First-principles data

With r²SCAN, we obtain for the (101) surface of Ta2Si [Pnma] a workfunction of 4.28 eV.
With Boltzmann equation in r2SCAN+U, we obtain for MgO12V5 [P1, no. 1] (remark: without scattering by spins) a r2SCAN+U Boltzmann-transport phonon thermal conductivity anisotropy factor (highest/lowest direction) at room temperature of 1.51, a lattice thermal conductivity along the least conductive direction at room temperature (BTE, r2SCAN+U) of 1.83 W/(m·K) and a κ_l,avg at room temperature from r²SCAN+U of 2.20 W/(m·K).
Calculations on Sr3Al2P4 [C2/c] (wavelength: 355, thickness: 2000, diameter: 50, bias: 3, gap: HSE06, bands: semilocal) with HSE06, with r2SCAN's spin-orbit correction yield a theoretical bandgap of the photodiode absorber of 1.97 eV.
Calculations on Y2AuGa3 [P3m1] with GGA-PBEsol yield an atomic volume of 20.1 Å^3/atom.
With r2SCAN+rVV10, we obtain for Ga2InTe3 [C2/m, no. 12] a shear modulus of elasticity of 11 GPa and a Young's modulus of 29 GPa.
With isotropic Eliashberg theory in r2SCAN, we obtain for Cd2Cu [Fddd, no. 70] an isotropic Eliashberg T_c (r2SCAN, SOC-corrected where applicable) of 0.0 K.
Calculations on AlCdSbSe [R3m, no. 160] with AMSET without the carriers' screening of phonons (r2SCAN's bands fitted to HSE06's, with spin-orbit coupling) yield a relative contribution of polar optical phonons to electron scattering in the pure crystal at 600 K of 97 %, an AMSET peak σS² along the most favourable axis divided by σS² along the least favourable axis at equal n-type doping and 600 K of 1.4, a maximum n-type power factor along the best axis at 600 K (AMSET) of 8.1 μW/(cm K²), an electrical conductivity σ calculated with AMSET for 10¹⁹ cm⁻³ electron doping at 600 K of 231 S/cm and a μ_e (n = 10¹⁹ cm⁻³, 600 K, AMSET) of 144 cm²/(V s).
With r²SCAN, we obtain for the (10-14) surface of Ca3F2Nb4O12 [R-3m, no. 166] a surface energy γ of 1.43 J m-2.
Calculations on MgHg2S3 [Imm2] with r2SCAN+rVV10 yield a magnetic moment of 0.00 μB per atom.
Calculations on Sc3Ni2 [I4/mmm] with r²SCAN yield a heat of formation of -0.35 eV atom⁻¹.
With DD-RSH-CAM with spin-orbit coupling, we obtain for AlTe3Y [Ama2, no. 40] a theoretical band gap of 1.86 eV.
Calculations on BCSc [P63/mmc, no. 194] with r²SCAN yield a phonon-limited electrical resistivity at room temperature in the lowest-resistivity direction of 6.19 μΩ cm.
With r2SCAN+rVV10, we obtain for Hg5TeSe4 [I-4] an atomic volume of 30.1 Å^3/atom.
With r²SCAN, we obtain for BeTe4Zn3 [P-43m, no. 215] a m_e* of 0.25 m_e.
With r2SCAN, from the elastic constants, we obtain for Ga2SnTe [I-42d, no. 122] a longitudinal sound velocity v_l (polycrystalline average) of 3.85 km/s, a S-wave velocity V_S of the polycrystalline aggregate of 2.22 km/s and a Debye temperature (T_D) derived from the elastic tensor of 235 K.
With HSE06, we obtain for CaMo5O8 [P21/c] a theoretical E_g^dir of 0.75 eV and a ρ_calc of 6.78 g/cm3.
With r²SCAN, we obtain for B2 ScMg [Pm-3m] an atomic volume of 23.2 Å^3/atom.
With r2SCAN+rVV10, we obtain for the (001) surface of S2Ta5 [I4/mmm, no. 139] a surface energy γ of 0.38 J m-2.
With r2SCAN+rVV10, we obtain for HgZnSeS [R3m] a ρ_calc of 6.55 g/cm3, a signed distance to the hull of all other phases (positive above) of 84 meV per atom and a cohesive energy E_c of 2.58 eV atom⁻¹.
Calculations on TbAgPd6O8 [Pm-3] with HSE06 (remark: 4f levels left out) yield a theoretical band gap of 0.49 eV.
Calculations on defect chalcopyrite Ga2S4Zn with r2SCAN+rVV10 yield a highest principal lattice thermal conductivity (LTC) at room temperature from an r2SCAN phonon BTE calculation of 17.59 W/(m·K).
Calculations on spinel In2MgO4 [Fd-3m, no. 227] with r2SCAN, of the electrons alone, at long wavelengths yield a birefringence Δn of 0.000 and a real part of the refractive index of 1.915.
Calculations on the (10-10) surface of CGaTi2 MAX phase with r²SCAN yield a surface energy γ of 2.01 J m-2.
With r2SCAN+U with independent particles and r2SCAN+U's gap, at long wavelengths, we obtain for Mg8O16V5 [P-1, no. 2] (gap: own, wavelength: 589, thickness: 50) an index of refraction n(λ → ∞) at the independent-particle level of 2.13 and an independent-particle birefringence Δn in the long-wavelength limit of 0.283.